Relaxed structures from a DFT study of a Ga dangling bond (backed by three N) near the interface of SiO2 on the polar faces of Al0.25Ga0.75N

They can include metastable forms and reference structures, such as a clean host or a free molecule. Learned potentials proposed many of the starting structures, and made any amorphous part.

A reaction's end (Al20Ga59H8N75O74Si33), relaxed in r2SCAN:
269
Lattice="11.4786 0 0 -0.4415 11.4701 0 0.8757 -0.6175 24.9292" pbc="T T T"
N 2.257 8.834 0.427
N 8.454 7.176 0.489
N 4.578 11.049 0.567
N 9.356 4.15 0.665
N 6.201 4.887 0.728
N 3.254 5.711 0.697
N 0.115 6.44 0.678
N 5.385 7.92 0.665
N 1.828 0.405 0.849
N 7.177 1.895 0.848
N 0.988 3.387 0.827
N 10.71 9.555 0.823
N 7.737 10.31 0.816
N 10.327 1.13 0.914
N 4.085 2.692 0.941
Ga 7.987 5.4 1.24
Ga 1.876 7.023 1.242
Ga 10.25 7.705 1.216
Ga 4.052 9.285 1.195
Ga 6.747 0.076 1.327
Ga 3.696 0.841 1.284
Ga 11.108 4.692 1.314
Ga 7.173 8.507 1.294
Al 1.006 10.057 1.263
Al 0.547 1.651 1.441
Ga 8.962 2.386 1.385
Ga 2.738 3.971 1.407
Al 4.976 6.165 1.359
Al 9.437 10.847 1.409
Ga 5.864 3.162 1.482
N 7.978 5.44 3.225
N 1.921 7.003 3.232
N 10.22 7.712 3.192
N 7.102 8.477 3.239
N 4.053 9.216 3.197
N 1.047 9.975 3.181
N 6.717 0.083 3.277
N 3.671 0.848 3.261
N 0.573 1.641 3.304
N 8.913 2.401 3.328
N 2.754 3.992 3.339
N 11.115 4.683 3.26
N 4.953 6.209 3.26
N 9.386 10.788 3.283
N 5.853 3.2 3.393
Ga 0.111 6.473 3.849
Al 5.366 7.979 3.849
Ga 10.723 9.494 3.834
Ga 1.895 0.322 3.855
Ga 10.264 1.12 3.897
Ga 4.066 2.647 3.925
Ga 0.979 3.435 3.927
Ga 9.336 4.204 3.902
Al 6.262 4.966 3.909
Al 3.209 5.739 3.891
Ga 8.456 7.213 3.868
Al 2.328 8.75 3.857
Ga 7.599 10.268 3.89
Ga 4.516 11.012 3.892
Ga 7.149 1.867 3.951
N 1.872 0.331 5.804
N 10.245 1.11 5.829
N 9.379 4.209 5.849
N 6.258 4.959 5.806
N 3.172 5.742 5.795
N 0.126 6.441 5.823
N 8.452 7.232 5.818
N 5.347 8.015 5.761
N 2.342 8.725 5.785
N 10.7 9.502 5.782
N 7.544 10.302 5.845
N 7.118 1.832 5.889
N 4.05 2.641 5.864
N 0.938 3.445 5.859
N 4.529 10.998 5.857
Ga 0.541 1.623 6.426
Ga 8.909 2.396 6.431
Al 11.118 4.69 6.432
Al 1.867 6.969 6.398
Ga 10.232 7.722 6.414
Al 4.077 9.248 6.433
Ga 0.987 10.012 6.41
Ga 9.35 10.779 6.399
Al 6.686 0.079 6.466
Ga 3.64 0.835 6.457
Ga 5.823 3.177 6.493
Ga 2.727 3.947 6.454
Ga 8.012 5.451 6.499
Ga 4.946 6.235 6.493
Ga 7.11 8.495 6.469
N 11.112 4.662 8.318
N 1.866 6.943 8.3
N 9.334 10.77 8.332
N 6.662 0.098 8.362
N 3.596 0.875 8.409
N 0.556 1.584 8.365
N 8.898 2.385 8.35
N 2.757 3.902 8.4
N 10.191 7.735 8.357
N 7.065 8.466 8.432
N 4.107 9.224 8.35
N 0.974 10.062 8.379
N 5.782 3.213 8.455
N 7.962 5.425 8.452
N 4.992 6.231 8.489
Al 1.862 0.362 8.939
Ga 10.221 1.097 8.925
Ga 11.533 6.458 8.918
Ga 2.316 8.738 8.882
Ga 7.135 1.893 9.011
Al 4.044 2.644 8.992
Ga 0.966 3.392 9.002
Ga 9.345 4.159 9.01
Ga 3.208 5.677 9.039
Ga 10.644 9.509 8.965
Ga 7.557 10.275 8.97
Al 6.253 4.939 9.138
Ga 8.435 7.217 9.083
Al 5.356 7.995 9.131
Ga 4.468 11.033 9.051
N 1.824 0.353 10.839
N 10.205 1.105 10.838
N 11.563 6.489 10.836
N 2.268 8.697 10.839
N 7.199 1.895 10.947
N 4.009 2.648 10.851
N 0.933 3.306 10.949
N 9.372 4.096 10.929
N 7.573 10.288 10.885
N 3.139 5.724 11.037
N 8.457 7.218 11.027
N 10.646 9.537 10.955
N 4.412 11.004 11.048
N 6.263 4.926 11.105
N 5.291 8.056 11.098
Al 1.798 6.954 11.222
Ga 0.967 10.025 11.217
Al 0.454 1.539 11.434
Ga 6.676 0.117 11.528
Al 8.948 2.358 11.542
Ga 11.143 4.671 11.499
Ga 9.309 10.822 11.471
Ga 3.584 0.914 11.558
Ga 5.778 3.075 11.587
Ga 2.689 3.875 11.665
Ga 8.115 5.397 11.699
Ga 10.238 7.72 11.708
Ga 7.147 8.53 11.656
Al 3.897 9.268 11.7
Ga 4.93 6.221 11.806
O 11.741 1 13.107
O 5.371 2.176 13.152
O 9.325 2.153 13.232
H 2.715 3.815 13.192
O 11.442 5.169 13.221
H 10.493 7.883 13.21
O 3.013 9.261 13.241
O 6.949 -0.077 13.286
O 2.875 0.903 13.395
O 8.765 5.303 13.4
O 7.556 8.915 13.409
H 1.879 0.881 13.477
O 5.013 6.221 13.642
O 9.114 11.054 13.673
Si 10.317 1.097 13.917
H 3.211 1.575 14.038
Si 7.529 10.403 14.007
Si 10.167 5.26 14.197
Si 5.462 2.384 14.737
Si 3.209 9.236 14.858
O 6.525 3.588 14.968
Si 4.358 6.346 15.111
O 4.388 10.306 15.069
O 3.889 2.676 15.175
O 10.316 4.005 15.213
O 10.23 6.556 15.208
O 3.18 5.213 15.253
O 3.616 7.757 15.3
O 10.743 1.457 15.434
O 7.027 10.47 15.55
O 5.907 1.147 15.667
O 1.329 3.193 15.656
Si 2.849 3.748 15.841
O 1.909 9.569 15.799
Si 5.533 11.025 15.937
Si 11.225 2.936 15.979
O 7.994 5.531 16.072
Si 7.352 4.038 16.277
O 5.38 6.311 16.4
Si 9.143 6.668 16.386
O 8.746 8.248 16.587
O 10.966 9.716 16.713
O 8.386 2.913 16.804
Si 1.034 9.432 17.166
O 3.153 3.801 17.405
Si 9.533 9.401 17.428
O 6.25 4.134 17.471
O 5.16 10.665 17.457
O 10.861 3.009 17.567
O 8.621 10.716 17.737
Si 5.831 5.657 17.831
O 9.709 6.232 17.843
O 1.125 7.983 17.944
Si 9.329 2.913 18.137
O 1.534 10.579 18.224
O 7.139 6.251 18.633
Si 3.261 4.645 18.765
O 4.559 5.622 18.815
O 1.97 5.603 18.915
O 9.955 8.898 18.916
Si 5.524 -0.367 19.007
O 9.156 1.559 18.981
Si 8.67 5.764 19.003
Si 8.592 0.054 19.09
O 8.867 4.151 19.093
O 4.569 0.942 19.157
Si 1.502 7.108 19.28
O 7.019 0.1 19.36
Si 1.769 -0.336 19.745
O 3.437 3.474 19.846
O 4.581 9.787 19.84
O 2.15 1.222 19.939
O 2.737 7.87 19.99
Si 3.628 1.894 20.095
Si 10.073 9.826 20.247
O 11.278 10.888 20.174
O 11.751 6.868 20.339
O 9.1 6.464 20.385
O 8.756 10.74 20.379
Si 3.37 9.163 20.728
O 2.244 10.322 20.799
Si 10.371 7.12 21.14
O 10.251 8.715 21.386
O 4.332 1.922 21.542
O 5.761 -0.252 22.088
O 3.668 8.698 22.265
Si 5.231 1.159 22.616
O 10.215 6.473 22.66
O 6.163 8.624 23.135
O 5.329 4.173 23.216
O 1.56 7.301 23.201
O 8.763 4.107 23.349
O 11.483 4.223 23.274
O 2.729 4.704 23.315
O 6.432 1.928 23.393
O 10.147 1.901 23.365
O 7.409 6.252 23.378
O 8.17 -0.567 23.548
O 1.516 0.879 23.474
O 4.676 6.596 23.51
O 8.74 8.328 23.52
Si 2.679 8.386 23.533
Ga 5.987 10.354 23.515
O 1.957 9.858 23.647
O 10.308 10.354 23.612
O 4.1 0.64 23.739
Ga 7.002 3.718 23.714
Ga 1.157 5.566 23.651
Si 8.966 6.747 23.675
Si 10.181 3.448 23.776
Si 4.181 5.069 23.822
Si 6.145 7.222 23.814
Ga 11.249 0.596 23.863
Si 2.678 -0.062 24.017
Si 8.833 9.852 23.974
H 1.891 2.757 24.731
H 11.533 9.03 24.731
H 8.01 1.252 24.752
H 5.057 2.127 24.858

A reaction's end (Al20Ga59H8N75O74Si33), relaxed in r2SCAN:
269
Lattice="11.4786 0 0 -0.4415 11.4701 0 0.8757 -0.6175 24.9292" pbc="T T T"
N 2.28 8.842 0.434
N 8.476 7.189 0.49
N 4.612 11.061 0.56
N 9.383 4.161 0.662
N 6.226 4.9 0.73
N 3.285 5.723 0.696
N 0.142 6.448 0.682
N 5.411 7.938 0.662
N 7.204 1.909 0.847
N 1.019 3.397 0.828
N 10.732 9.563 0.829
N 7.766 10.331 0.815
N 1.851 0.41 0.868
N 10.356 1.139 0.911
N 4.116 2.705 0.94
Ga 8.014 5.412 1.241
Ga 1.905 7.03 1.245
Ga 10.275 7.713 1.218
Ga 4.081 9.303 1.195
Ga 6.774 0.089 1.328
Ga 3.73 0.851 1.276
Ga 11.135 4.7 1.314
Ga 7.2 8.526 1.295
Al 1.028 10.062 1.272
Al 0.574 1.662 1.445
Ga 8.991 2.397 1.384
Ga 2.77 3.982 1.405
Al 5.006 6.182 1.359
Al 9.465 10.859 1.413
Ga 5.894 3.176 1.488
N 8.014 5.452 3.226
N 1.958 7.01 3.233
N 10.254 7.72 3.194
N 7.14 8.492 3.24
N 4.093 9.228 3.198
N 1.082 9.979 3.184
N 6.756 0.094 3.277
N 3.714 0.859 3.257
N 0.608 1.653 3.305
N 8.948 2.412 3.327
N 2.794 4.003 3.339
N 11.149 4.692 3.259
N 4.993 6.223 3.263
N 9.42 10.799 3.284
N 5.892 3.211 3.399
Ga 1.938 0.332 3.84
Ga 0.147 6.481 3.847
Ga 10.755 9.504 3.834
Ga 10.299 1.13 3.897
Ga 4.104 2.657 3.928
Ga 1.017 3.448 3.921
Ga 9.372 4.215 3.904
Al 6.302 4.978 3.912
Al 3.25 5.748 3.892
Ga 8.489 7.225 3.873
Al 5.408 7.994 3.853
Al 2.371 8.758 3.855
Ga 7.637 10.281 3.899
Ga 4.558 11.025 3.895
Ga 7.187 1.874 3.956
N 1.927 0.338 5.782
N 10.29 1.121 5.826
N 6.307 4.97 5.811
N 3.223 5.749 5.8
N 0.17 6.447 5.82
N 8.49 7.245 5.824
N 5.402 8.03 5.768
N 2.398 8.73 5.778
N 10.739 9.51 5.779
N 7.163 1.836 5.894
N 4.097 2.652 5.872
N 0.984 3.459 5.851
N 9.421 4.221 5.851
N 7.593 10.316 5.854
N 4.584 11.009 5.86
Ga 0.597 1.628 6.398
Ga 8.953 2.405 6.433
Al 11.161 4.696 6.432
Al 1.911 6.977 6.386
Ga 10.275 7.728 6.41
Al 4.132 9.262 6.437
Ga 1.036 10.02 6.382
Ga 9.398 10.794 6.414
Al 6.739 0.086 6.491
Ga 3.69 0.837 6.453
Ga 5.878 3.185 6.492
Ga 2.768 3.954 6.454
Ga 8.06 5.464 6.51
Ga 5.001 6.251 6.49
Ga 7.162 8.518 6.493
N 0.638 1.586 8.319
N 8.947 2.394 8.346
N 11.156 4.657 8.322
N 1.913 6.946 8.289
N 10.241 7.73 8.348
N 1.036 10.06 8.329
N 9.404 10.793 8.346
N 6.726 0.099 8.396
N 3.655 0.879 8.403
N 2.8 3.91 8.415
N 4.173 9.241 8.354
N 5.847 3.222 8.456
N 8.013 5.441 8.469
N 5.053 6.252 8.493
N 7.128 8.5 8.464
Ga 2.373 8.752 8.847
Al 1.913 0.349 8.926
Ga 10.318 1.139 8.92
Ga 0.099 6.456 8.91
Ga 10.722 9.508 8.936
Ga 7.199 1.893 9.036
Al 4.111 2.643 8.95
Ga 0.987 3.36 8.998
Ga 9.387 4.156 9.019
Ga 3.267 5.703 8.995
Ga 7.645 10.305 9.04
Al 6.305 4.949 9.143
Ga 8.487 7.239 9.101
Ga 4.522 11.051 9.087
Al 5.419 8.02 9.151
N 1.895 0.281 10.791
N 10.372 1.214 10.793
N 4.082 2.674 10.816
N 0.139 6.476 10.836
N 2.351 8.673 10.782
N 9.414 4.091 10.945
N 10.746 9.499 10.893
N 7.265 1.897 10.98
N 0.97 3.28 10.971
N 3.199 5.725 11.031
N 8.504 7.242 11.047
N 7.731 10.344 10.979
N 6.308 4.934 11.118
N 5.355 8.08 11.126
N 4.462 11.037 11.093
Al 1.853 6.962 11.181
Ga 1.055 9.983 11.236
Ga 2.723 3.874 11.351
Ga 9.562 10.92 11.422
Ga 11.182 4.665 11.48
Ga 6.759 0.12 11.611
Ga 3.594 0.963 11.606
Al 9.048 2.324 11.56
Ga 5.847 3.071 11.595
Al 0.65 1.413 11.704
Ga 8.165 5.41 11.681
Ga 10.296 7.74 11.692
Ga 7.232 8.585 11.73
Al 3.931 9.284 11.689
Ga 5.001 6.246 11.825
O 11.246 0.214 12.935
O 2.227 1.619 12.863
O 5.257 2.126 13.103
O 9.3 1.929 13.246
O 11.509 5.108 13.227
H 10.548 7.885 13.199
O 2.9 9.235 13.172
H 2.774 4.24 13.324
H 2.021 4.363 13.271
O 6.869 -0.109 13.377
O 8.82 5.306 13.372
O 7.427 8.889 13.523
O 4.921 6.12 13.664
H 2.373 1.83 13.794
Si 10.152 0.81 14.042
Si 10.207 5.229 14.18
Si 7.314 10.336 14.239
O 8.81 10.997 14.474
Si 5.358 2.423 14.686
O 6.525 3.553 14.846
Si 3.083 9.29 14.795
O 3.944 10.637 14.967
O 3.848 2.938 15.064
O 10.277 3.938 15.151
Si 4.367 6.44 15.151
O 10.27 6.504 15.207
O 3.857 7.962 15.239
O 11.003 1.442 15.271
O 3.092 5.428 15.426
O 1.325 3.354 15.642
O 5.731 1.225 15.701
O 6.512 10.285 15.659
O 1.779 9.384 15.758
Si 5.584 -0.371 15.942
Si 11.252 2.921 15.905
Si 2.836 3.893 15.895
O 7.979 5.49 15.999
Si 7.327 4 16.175
Si 9.124 6.618 16.333
O 5.38 6.345 16.435
O 8.686 8.186 16.492
O 8.354 2.867 16.702
O 10.907 9.656 16.678
Si 0.957 9.373 17.157
Si 9.456 9.348 17.335
O 3.156 3.757 17.446
O 6.214 4.097 17.362
O 4.643 10.728 17.424
O 10.83 2.916 17.482
O 8.553 10.672 17.587
Si 5.819 5.6 17.821
O 9.681 6.194 17.797
Si 9.29 2.845 18.038
O 1.07 7.956 17.979
O 1.458 10.555 18.183
O 7.132 6.166 18.622
Si 3.233 4.611 18.807
O 4.569 5.533 18.838
O 9.826 8.841 18.837
Si 8.484 -0.009 18.931
O 9.065 1.491 18.868
O 1.949 5.584 18.906
Si 5.347 -0.358 18.965
O 8.861 4.078 19.011
Si 8.668 5.692 18.962
O 6.901 0.013 19.087
O 4.516 1.002 19.26
Si 1.479 7.081 19.297
Si 1.661 -0.389 19.716
O 3.302 3.46 19.918
O 4.485 9.814 19.858
O 2.064 1.159 19.977
O 2.74 7.807 19.998
O 11.151 10.845 20.087
Si 3.514 1.884 20.181
Si 9.939 9.784 20.156
O 8.61 10.687 20.245
O 9.108 6.358 20.357
O 11.736 6.865 20.363
Si 3.296 9.139 20.727
O 2.095 10.223 20.772
Si 10.328 7.094 21.118
O 10.122 8.689 21.311
O 4.206 1.92 21.637
O 5.792 -0.207 22.059
O 3.646 8.72 22.265
Si 5.215 1.17 22.627
O 10.199 6.484 22.65
O 6.165 8.645 23.124
O 5.359 4.217 23.195
O 1.565 7.307 23.213
O 8.777 4.104 23.349
O 11.495 4.244 23.265
O 2.753 4.714 23.319
O 10.183 1.91 23.362
O 6.411 1.954 23.395
O 7.418 6.269 23.379
O 8.195 -0.549 23.538
O 1.554 0.888 23.485
O 4.682 6.626 23.516
O 8.743 8.344 23.534
Si 2.684 8.391 23.549
Ga 6.009 10.382 23.49
O 10.332 10.362 23.594
Ga 7.015 3.736 23.715
Ga 1.179 5.571 23.656
Si 8.973 6.764 23.682
O 1.95 9.857 23.674
O 4.144 0.581 23.777
Si 10.201 3.457 23.773
Si 4.204 5.091 23.819
Si 6.157 7.246 23.811
Ga 11.281 0.601 23.86
Si 2.696 -0.069 24.041
Si 8.857 9.872 23.973
H 1.923 2.766 24.732
H 11.558 9.038 24.736
H 8.038 1.266 24.751
H 5.105 2.142 24.858

A reaction's end (Al20Ga59H8N75O74Si33), relaxed in r2SCAN:
269
Lattice="11.4786 0 0 -0.4415 11.4701 0 0.8757 -0.6175 24.9292" pbc="T T T"
N 2.273 8.829 0.431
N 8.468 7.168 0.492
N 4.597 11.049 0.573
N 9.376 4.145 0.672
N 6.218 4.881 0.735
N 3.271 5.705 0.703
N 0.134 6.434 0.687
N 5.399 7.919 0.671
N 1.007 3.38 0.836
N 10.727 9.55 0.83
N 7.756 10.312 0.83
N 1.848 0.4 0.855
N 10.347 1.123 0.922
N 7.198 1.891 0.858
N 4.106 2.684 0.944
Ga 10.268 7.699 1.225
Ga 4.069 9.286 1.203
Ga 6.764 0.071 1.341
Ga 3.715 0.834 1.297
Ga 11.129 4.686 1.326
Ga 8.006 5.394 1.25
Ga 1.895 7.018 1.251
Ga 7.192 8.504 1.303
Al 1.024 10.051 1.272
Ga 8.985 2.381 1.399
Ga 2.759 3.963 1.414
Al 4.995 6.161 1.364
Al 9.459 10.842 1.423
Al 0.567 1.643 1.453
Ga 5.883 3.157 1.491
N 8.006 5.433 3.236
N 1.945 6.996 3.237
N 10.247 7.705 3.2
N 7.132 8.47 3.248
N 4.079 9.211 3.204
N 1.073 9.968 3.186
N 6.746 0.074 3.29
N 3.697 0.839 3.272
N 0.599 1.63 3.315
N 8.945 2.391 3.341
N 2.779 3.982 3.347
N 11.142 4.674 3.271
N 4.979 6.203 3.263
N 9.417 10.779 3.295
N 5.88 3.192 3.402
Ga 1.922 0.311 3.868
Ga 10.295 1.107 3.918
Ga 4.091 2.639 3.936
Ga 1.004 3.423 3.941
Ga 9.366 4.195 3.918
Al 6.289 4.961 3.914
Al 3.235 5.732 3.894
Ga 0.136 6.465 3.861
Ga 8.488 7.207 3.885
Al 5.395 7.971 3.854
Al 2.354 8.743 3.864
Ga 10.753 9.484 3.852
Ga 7.634 10.259 3.904
Ga 4.543 11.005 3.906
Ga 7.179 1.86 3.958
N 1.908 0.318 5.814
N 6.29 4.955 5.81
N 3.203 5.735 5.793
N 0.154 6.429 5.831
N 8.494 7.227 5.838
N 5.383 8.006 5.763
N 2.375 8.717 5.784
N 10.743 9.489 5.798
N 10.286 1.091 5.853
N 7.159 1.823 5.893
N 4.082 2.631 5.876
N 0.966 3.428 5.874
N 9.414 4.197 5.866
N 7.594 10.291 5.859
N 4.567 10.99 5.873
Ga 8.95 2.378 6.443
Al 1.896 6.962 6.402
Al 4.107 9.231 6.437
Ga 1.028 10 6.438
Ga 9.402 10.757 6.436
Al 6.736 0.069 6.467
Ga 3.669 0.824 6.469
Ga 0.584 1.602 6.453
Ga 5.863 3.169 6.483
Ga 2.755 3.946 6.457
Al 11.155 4.682 6.452
Ga 8.045 5.444 6.504
Ga 4.972 6.229 6.502
Ga 10.278 7.717 6.453
Ga 7.142 8.487 6.48
N 11.153 4.647 8.341
N 1.893 6.933 8.285
N 4.144 9.201 8.344
N 6.734 0.087 8.361
N 3.637 0.863 8.433
N 0.612 1.548 8.398
N 8.946 2.361 8.364
N 5.827 3.203 8.442
N 2.784 3.902 8.396
N 10.251 7.735 8.401
N 7.1 8.46 8.443
N 1.032 10.05 8.397
N 9.409 10.739 8.376
N 7.996 5.418 8.459
N 5.016 6.224 8.493
Al 4.083 2.658 8.95
Ga 2.347 8.704 8.93
Al 1.909 0.32 9.002
Ga 10.273 1.075 8.958
Ga 7.176 1.887 9.014
Ga 1.009 3.36 9.006
Ga 9.376 4.143 8.995
Ga 0.12 6.45 8.965
Ga 7.625 10.257 8.987
Ga 4.537 11.003 8.992
Al 6.275 4.933 9.125
Ga 3.212 5.691 9.068
Ga 8.479 7.22 9.082
Al 5.388 7.984 9.139
Ga 10.748 9.5 9.058
N 4.053 2.679 10.811
N 2.342 8.646 10.829
N 1.924 0.324 10.947
N 10.266 1.085 10.869
N 9.391 4.077 10.927
N 0.124 6.441 10.881
N 7.658 10.269 10.908
N 7.236 1.897 10.958
N 0.962 3.27 10.968
N 3.156 5.7 11.019
N 8.481 7.222 11.018
N 4.516 10.993 10.981
N 6.28 4.911 11.088
N 5.319 8.056 11.127
N 10.789 9.528 11.071
Ga 3.718 0.911 11.363
Ga 11.165 4.644 11.38
Ga 6.76 0.101 11.505
Al 0.52 1.493 11.525
Al 1.829 6.953 11.535
Ga 1.157 9.966 11.534
Ga 9.402 10.791 11.509
Al 8.993 2.333 11.556
Ga 5.809 3.066 11.599
Ga 2.729 3.885 11.638
Ga 8.113 5.4 11.618
Al 3.911 9.301 11.645
Ga 10.286 7.695 11.72
Ga 7.177 8.523 11.681
Ga 4.919 6.2 11.79
O 5.215 2.132 13.115
O 2.812 9.76 13.093
O 11.723 0.95 13.162
H 2.63 3.79 13.176
O 1.691 7.309 13.208
H 10.335 7.744 13.244
O 6.94 -0.036 13.277
O 9.339 2.151 13.256
O 11.39 4.977 13.316
O 8.745 5.306 13.335
O 7.498 8.932 13.448
O 4.999 6.049 13.624
H 0.59 4.439 13.765
O 9.078 11.048 13.762
H 1.32 6.734 13.874
Si 10.314 1.074 13.953
Si 7.478 10.428 14.035
Si 10.001 5.223 14.273
Si 5.33 2.425 14.699
Si 3.089 9.393 14.696
O 6.503 3.563 14.855
O 3.748 7.951 14.913
Si 4.285 6.441 15.013
O 4.24 10.48 14.975
O 3.843 2.895 15.17
O 10.166 3.97 15.245
O 10.184 6.529 15.226
O 3.013 5.411 15.285
O 10.722 1.469 15.479
O 1.196 3.395 15.572
O 6.893 10.509 15.553
O 5.782 1.223 15.681
Si 2.758 3.892 15.814
O 1.861 9.521 15.763
Si 5.84 -0.378 15.899
Si 11.148 2.952 16.013
O 7.909 5.565 15.983
Si 7.248 4.064 16.193
O 5.241 6.448 16.363
Si 9.05 6.693 16.374
O 8.699 8.278 16.543
O 10.937 9.712 16.685
O 8.276 2.974 16.805
Si 1.002 9.421 17.143
O 6.098 4.207 17.33
O 2.968 3.86 17.392
Si 9.5 9.425 17.391
O 4.996 10.664 17.398
O 10.769 3.06 17.589
O 8.607 10.755 17.675
Si 5.707 5.721 17.753
O 9.592 6.232 17.825
O 1.083 7.968 17.917
Si 9.217 2.958 18.134
O 1.503 10.563 18.209
O 7.03 6.273 18.569
Si 3.17 4.658 18.766
O 4.457 5.65 18.763
O 9.052 1.589 18.948
O 9.891 8.914 18.881
Si 5.444 -0.384 18.952
Si 8.531 0.067 19.027
O 1.88 5.6 18.986
Si 8.547 5.79 18.992
O 4.523 0.943 19.141
O 8.745 4.178 19.104
O 6.956 0.056 19.256
Si 1.427 7.122 19.285
Si 1.732 -0.341 19.73
O 3.414 3.469 19.814
O 4.524 9.78 19.812
O 2.11 1.22 19.925
O 2.661 7.883 19.991
Si 3.592 1.89 20.087
O 11.237 10.879 20.146
Si 10.007 9.846 20.214
O 11.648 6.917 20.309
O 8.702 10.776 20.323
O 8.988 6.505 20.361
Si 3.324 9.165 20.721
O 2.204 10.332 20.798
Si 10.271 7.146 21.117
O 10.137 8.74 21.363
O 4.31 1.914 21.528
O 5.769 -0.251 22.077
O 3.654 8.692 22.247
Si 5.227 1.159 22.601
O 10.164 6.475 22.622
O 6.151 8.628 23.141
O 5.342 4.182 23.214
O 1.563 7.298 23.208
O 11.478 4.246 23.272
O 2.741 4.696 23.321
O 6.429 1.93 23.376
O 10.172 1.903 23.369
O 8.77 4.1 23.36
O 7.401 6.249 23.383
O 1.528 0.873 23.48
O 4.673 6.601 23.519
O 8.729 8.325 23.548
Si 2.688 8.379 23.536
Ga 5.997 10.364 23.514
O 8.183 -0.569 23.553
O 10.318 10.348 23.614
O 4.11 0.636 23.735
Ga 7.008 3.713 23.72
Ga 1.174 5.562 23.663
Si 8.956 6.741 23.683
O 1.971 9.854 23.654
Si 10.192 3.448 23.783
Si 4.191 5.068 23.829
Si 6.144 7.227 23.822
Ga 11.263 0.589 23.874
Si 2.691 -0.067 24.024
Si 8.844 9.852 23.988
H 1.911 2.748 24.739
H 11.549 9.025 24.738
H 8.036 1.246 24.762
H 5.079 2.113 24.861
